The (010) face of SnO2 [Pbcn] (terminated by 2 O over 2 Sn) was studied in r²SCAN, where its surface energy σ equals 1.7 J m⁻².
Within r2SCAN+U, Ba2MnO3 [C2/c] is found to have a minimum manganese–oxygen bond distance d_min of 2.02 Å and a minimum barium–oxygen bond distance d_min of 2.67 Å.